Computed values

When TaRuN₂ (P-6) is calculated with PET-MAD-S 1.6 (machine-learned potential), the formation energy per atom is -0.44 eV per atom.